Crystal & Space group & Method & Calculated VBM–CBM gap [eV] \\
\hline
Au2HgSiS3Se & Cm & B1WC & 1.4 \\